r2SCAN+SOC gives BaIrPdO$_6$ (barium iridium palladium oxide) [#149] (-2.4% equibiaxial strain in (0001)) a net magnetization of 0.30 Bohr magnetons per atom.